A neutral oxygen monovacancy (V_O) (next to 3 La and 1 Zr) in La2ZrO5 (space group Cmcm, No. 63) (32-atom cell, from the pure elements) was studied in AM05 (remark: doubtful: it includes the strain energy of another functional's geometry), where its formation energy equals 6.6 eV.

A neutral oxygen monovacancy (V_O) (next to 1 Si) in ordered CdSn0.5Si0.5O3 (space group R3, No. 146) (40-atom cell, from the pure elements) was studied in HSE06, where its formation energy equals 3.9 eV.

Within PBEsol, a neutral Os interstitial in RuOsTe4 (space group P2/m) (24-atom cell, from the pure elements) is found to have a formation energy of 3.2 eV.

A neutral magnesium antisite on the copper site (Mg_Cu) (site 1 of 3) in Mg4RhCu3 (space group P4/mmm, No. 123) (32-atom cell, from the pure elements) was studied in vdW-DF2 (remark: doubtful: it includes the strain energy of another functional's geometry), where its formation energy equals 0.8 eV.

A neutral As-on-P antisite in In4PAs3 (space group Pmn21) (32-atom cell, from the pure elements) was studied in BEEF-vdW (remark: doubtful: it includes the strain energy of another functional's geometry), where its formation energy equals 0.1 eV.

A neutral zinc monovacancy (V_Zn) (next to 2 Pd and 10 Zn) in PdZn5 (space group P-62m, No. 189) (36-atom cell, Pd-rich) was studied in r2SCAN, where its formation energy equals 0.5 eV.

A neutral sulfur antisite on the selenium site (S_Se) (next to 3 Hg and 1 Zn) in HgZn2SSe2 (space group P3m1, No. 156) (24-atom cell, from the pure elements) was studied in PET-MAD-S 1.6 (machine-learned potential), where its formation energy equals -0.2 eV.

Within PBEsol, a neutral Co vacancy in Mo2CoNi (space group I4/mmm) (32-atom cell, from the pure elements) is found to have a formation energy of 2.0 eV.

A neutral selenium monovacancy (V_Se) (site 3 of 3) in ordered BaSe1.5S0.5 (space group P1, No. 1) (36-atom cell, from the pure elements) was studied in PBEsol, where its formation energy equals 0.7 eV.

Within HSE06, a neutral Cr vacancy (6-fold site) in CuCr5Se8 (space group I-4m2) (28-atom cell, from the pure elements) (remark: doubtful: it includes the strain energy of another functional's geometry) is found to have a formation energy of 4.3 eV.

Within HSE06, a neutral gold antisite on the silicon site (Au_Si) in LaAuSi (space group P6_3mc, No. 186) (24-atom cell, from the pure elements) (remark: doubtful: it includes the strain energy of another functional's geometry) is found to have a formation energy of 0.8 eV.

Within r2SCAN, a neutral oxygen monovacancy (V_O) (site 2 of 2) in CuCrO4 (copper(II) chromate) (space group C2/c, No. 15) (36-atom cell, from the pure elements) (remark: doubtful: it includes the strain energy of another functional's geometry) is found to have a formation energy of 0.9 eV.

Within r2SCAN, a neutral palladium monovacancy (v_Pd) (site 3 of 5) in VCrPd14 (space group P4/mmm, No. 123) (32-atom cell, from the pure elements) is found to have a formation energy of 1.5 eV.

Within PBEsol, a neutral nickel monovacancy (V_Ni) (site 1 of 4) in NbPt3Ni8 (space group P3m1, No. 156) (36-atom cell, from the pure elements) is found to have a formation energy of 1.1 eV.

Within LDA, a neutral titanium monovacancy (v_Ti) (14-fold site) in Ti6V7 (space group R-3m, No. 166) (52-atom cell, V-rich) (remark: doubtful: it includes the strain energy of another functional's geometry) is found to have a formation energy of 2.8 eV.

Within MACE-MPA-0 (machine-learned potential), a neutral titanium monovacancy (V_Ti) in TiWRu3Co3 (space group P4mm, No. 99) (32-atom cell, from the pure elements) is found to have a formation energy of 3.8 eV.

Within PET-OMat-S (machine-learned potential), a neutral aluminum monovacancy (V_Al) (next to 8 Co, 3 Ni and 1 Rh) in RhCo6Ni2Al3 (space group Fmmm, No. 69) (36-atom cell, from the pure elements) (remark: doubtful: it relaxed to a cell whose proportions differ from the given one's by over 8%) is found to have a formation energy of 2.9 eV.

Within PET-OMat-S (machine-learned potential), a neutral aluminum monovacancy (V_Al) (next to 4 As) in Al6As5Sb (space group C222, No. 21) (24-atom cell, from the pure elements) is found to have a formation energy of 3.8 eV.

Within r2SCAN, a neutral Zn vacancy (site 2 of 2) in Ti12AgZn3 (space group P4/mmm) (32-atom cell, from the pure elements) is found to have a formation energy of 3.5 eV.

A neutral N vacancy (next to 2 Mg, 2 Sc and 1 Sn) in MgSc2SnN4 (space group Pmm2) (32-atom cell, from the pure elements) was studied in PBEsol, where its formation energy equals 1.9 eV.

A neutral nickel monovacancy (V_Ni) in CaNi4Sb2 (space group P4_2/mnm, No. 136) (28-atom cell, from the pure elements) was studied in BLYP (remark: doubtful: it includes the strain energy of another functional's geometry), where its formation energy equals 0.2 eV.

Within PBEsol, a neutral sulfur monovacancy (v_S) in BaVS2O8 (space group R-3, No. 148) (36-atom cell, from the pure elements) is found to have a formation energy of -0.7 eV.

Neutral hydrogen at an interstitial site (H_i) in Hf2Zr3Sb3 (space group P6_3/mcm, No. 193) (32-atom cell, from the pure elements) was studied in PBEsol, where its formation energy equals -1.0 eV.

Neutral interstitial bromine (Br_i) in La2GeBr2 (space group P-3m1, No. 164) (35-atom cell, from the pure elements) was studied in LDA (remark: doubtful: it includes the strain energy of another functional's geometry), where its formation energy equals -1.2 eV.

Within TM, a neutral hafnium monovacancy (V_Hf) (site 2 of 3) in Hf5In3 (space group Cmmm, No. 65) (32-atom cell, In-rich) (remark: doubtful: it includes the strain energy of another functional's geometry) is found to have a formation energy of 2.0 eV.

Neutral oxygen at an interstitial site (O_i) in WCr3 (space group Fm-3m, No. 225) (32-atom cell, W-rich) was studied in BEEF-vdW (remark: doubtful: it includes the strain energy of another functional's geometry), where its formation energy equals -0.1 eV.

Within r2SCAN, a neutral platinum antisite on the rhodium site (Pt_Rh) in ScRh2PtB (space group P4/mmm, No. 123) (30-atom cell, from the pure elements) is found to have a formation energy of 0.4 eV.

A neutral cadmium antisite on the zinc site (Cd_Zn) in ordered Mg0.5Cd0.25Zn0.25O (space group Cm, No. 8) (32-atom cell, from the pure elements) was studied in r2SCAN, where its formation energy equals 1.1 eV.

Within PET-OMat-S (machine-learned potential), a neutral rhodium monovacancy (V_Rh) (site 2 of 3) in Rh5Ni2 (space group I4/mmm, No. 139) (35-atom cell, Rh-rich) is found to have a formation energy of 1.6 eV.

Within r2SCAN+SOC, a neutral silicon antisite on the tin site (Si_Sn) (site 1 of 3) in Sn3Ge9Si2 (space group P1, No. 1) (28-atom cell, from the pure elements) (remark: doubtful: it includes the strain energy of another functional's geometry) is found to have a formation energy of 0.0 eV.

Within r2SCAN, a neutral titanium monovacancy (V_Ti) (site 1 of 2) in Cu2Ti3O8 (space group C2/m, No. 12) (26-atom cell, from the pure elements) (remark: not the ground state) is found to have a formation energy of 12.6 eV.

Within r2SCAN, a neutral Cu vacancy in Ba2CuSn3 (space group Fmmm) (24-atom cell, from the pure elements) is found to have a formation energy of 0.5 eV.